First-principles data

formula & case & theory & remark & result \\
\hline
polar orthorhombic (Pca21) ZrO2 with Y on 12.5% of the cation sites and compensating vacancies on 3.12% of the O sites & (111) film at +2% biaxial strain, one quasi-random Zr28Y4O62 cell, single domain, axis 1 the long one and 3 along the polarization as counted from fluorite & PBEsol & not checked against measurements; the polar phase is strongly distorted; a more distorted form of the stress-free polar phase is lower; functionals disagree widely & piezoelectric stress constant e33 -0.56 C/m2 \\
polar orthorhombic (Pca21) Hf0.5Zr0.5O2 with Ca on 3.12% of the cation sites and compensating vacancies on 1.56% of the O sites & (111) film at -1% biaxial strain, one quasi-random Zr16Hf15CaO63 cell, single domain, axis 1 the long one and 3 along the polarization as counted from fluorite & r²SCAN+rVV10 & not checked against measurements & piezoelectric stress constant e33 -1.58 C/m2; piezoelectric stress constant e31 -1.10 C/m2; piezoelectric stress constant e32 -1.66 C/m2; piezoelectric stress constant e15 -0.14 C/m2; piezoelectric stress constant e24 0.65 C/m2 \\
polar Pca2₁ phase of ZrO$_{2}$ with 6.25 cat.% Ga and compensating vacancies on 1.56% of O sites & cell and ions relaxed to zero stress, single Zr$_{30}$Ga$_{2}$O$_{63}$ SQS cell, single-domain state, 1 along the long axis, 3 along P measured from the fluorite phase & r2SCAN & not checked against measurements & piezoelectric stress constant e33 -1.14 C/m2; piezoelectric stress constant e31 -1.57 C/m2; piezoelectric stress constant e32 -1.96 C/m2; piezoelectric stress constant e15 -0.25 C/m2; piezoelectric stress constant e24 1.01 C/m2 \\
Mg-Ta co-doped wurtzite GaN with 16.7% Mg and 8.33% Ta on the cation sites & no applied stress, one SQS realization with cell contents Ga$_{36}$Mg$_{8}$Ta$_{4}$N$_{48}$, uniformly poled (one domain) & HSE06 & not checked against measurements & piezoelectric stress constant e33 1.01 C/m2; piezoelectric stress constant e31 -0.38 C/m2; piezoelectric stress constant e15 -0.25 C/m2; effective piezoelectric stress coefficient e$_{31}$,f of a clamped film -0.71 C/m2 \\
polar Pca2₁ phase of Hf$_{0.5}$Zr$_{0.5}$O$_{2}$ with 3.12 cat.% Mg and compensating vacancies on 1.56% of O sites & ε$_{biax}$ = +2%, (001) film, one Zr$_{16}$Hf$_{15}$MgO$_{63}$ SQS, monodomain, axes: 1 long, 3 along P (P = 0 in fluorite) & r²SCAN+rVV10 & not checked against measurements & piezoelectric stress constant e33 -1.98 C/m2; piezoelectric stress constant e31 -2.77 C/m2; piezoelectric stress constant e32 -1.90 C/m2; piezoelectric stress constant e15 -0.51 C/m2; piezoelectric stress constant e24 0.49 C/m2 \\
wurtzite GaN with Mg on 8.33% of the cation sites and Ge on 8.33% of the cation sites & stress-free, one quasi-random Ga40Mg4Ge4N48 cell, single domain & r2SCAN & not checked against measurements & piezoelectric stress constant e33 0.75 C/m2; piezoelectric stress constant e31 -0.41 C/m2; piezoelectric stress constant e15 -0.29 C/m2; effective piezoelectric stress coefficient e$_{31}$,f of a clamped film -0.60 C/m2 \\
wurtzite Zn$_{0.67}$Mg$_{0.33}$O:La with 8.33% cation-site substitution and 4.17% of cation sites vacant for charge compensation & no applied stress, one SQS realization with cell contents Zn$_{26}$Mg$_{16}$La$_{4}$O$_{48}$, uniformly poled (one domain) & LDA & not checked against measurements & piezoelectric stress constant e33 1.48 C/m2; piezoelectric stress constant e31 -0.69 C/m2; piezoelectric stress constant e15 -0.82 C/m2; effective piezoelectric stress coefficient e$_{31}$,f of a clamped film -1.53 C/m2 \\
wurtzite Al$_{0.67}$Sc$_{0.33}$N containing 12.5 at.% lanthanum relative to total cations & no applied stress, one SQS realization with cell contents Al$_{26}$Sc$_{16}$La$_{6}$N$_{48}$, uniformly poled (one domain) & HSE06 & not checked against measurements & piezoelectric stress constant e33 2.19 C/m2; piezoelectric stress constant e31 -0.70 C/m2; piezoelectric stress constant e15 -0.38 C/m2; effective piezoelectric stress coefficient e$_{31}$,f of a clamped film -1.95 C/m2 \\
Ca-Zr co-doped wurtzite GaN with 25% Ca and 25% Zr on the cation sites & no applied stress, one SQS realization with cell contents Ga$_{24}$Ca$_{12}$Zr$_{12}$N$_{48}$, uniformly poled (one domain) & r²SCAN+rVV10 & not checked against measurements & piezoelectric stress constant e33 2.29 C/m2; piezoelectric stress constant e31 -0.52 C/m2; piezoelectric stress constant e15 -0.26 C/m2; effective piezoelectric stress coefficient e$_{31}$,f of a clamped film -2.24 C/m2 \\
wurtzite AlN with B on 25% of the cation sites, with the dopants filling whole columns along c & stress-free, Al36B12N48 cell, single domain & r2SCAN & not checked against measurements & piezoelectric stress constant e33 1.12 C/m2; piezoelectric stress constant e31 -0.44 C/m2; piezoelectric stress constant e15 -0.11 C/m2; effective piezoelectric stress coefficient e$_{31}$,f of a clamped film -0.81 C/m2 \\
polar orthorhombic (Pca21) ZrO2 with Sc on 6.25% of the cation sites and compensating vacancies on 1.56% of the O sites & (111) film at +2% biaxial strain, one quasi-random Zr30Sc2O63 cell, single domain, axis 1 the long one and 3 along the polarization as counted from fluorite & r2SCAN & not checked against measurements & piezoelectric stress constant e33 -1.35 C/m2; piezoelectric stress constant e31 -2.85 C/m2; piezoelectric stress constant e32 -2.16 C/m2; piezoelectric stress constant e15 -0.40 C/m2; piezoelectric stress constant e24 0.77 C/m2 \\
wurtzite AlN with B on 16.7% of the cation sites & (0001) film at -1% biaxial strain, one quasi-random Al40B8N48 cell, single domain & PBEsol & not checked against measurements; functionals disagree widely & piezoelectric stress constant e33 1.05 C/m2 \\